## gas-phase dissociation ZnMe(OEt) → Zn(OEt) + CH3
B2GP-PLYP-D3(BJ)//ωB97X-D3(BJ) results
remark: not checked against measurements
bond dissociation energy at 0 K: 3.14 eV